First-principles data

Q: What does DFT-PBEsol give for rhombohedral GaSe2Y in R3m?
A: The bulk modulus is 40 GPa.